Task: estimate the r2SCAN+rVV10 result for a surface O atom (bonded to 2 Ga, and to Ga of the adsorbate; 1.7 Å below the adsorbate-free surface's top heavy atom; one of 2 alike) beside the adsorbed product of the step O-H* + O-GaEt2* → (O)2GaEt* + C2H6 (earlier: GaEt3 binds at O-H and loses Et as C2H6) on OH-covered β-Ga$_2$O$_3$(010) (terminal hydroxyl density 5.8 nm⁻², bridging hydroxyl density 5.8 nm⁻²) (coverage 0.73 per nm²) (remark: the product may have lower forms).
Answer: d$_{min}$(O–Ga) 1.86 Å, d$_{max}$(O–Ga) 1.91 Å and O(surface)-Ga(adsorbate) bond distance 1.96 Å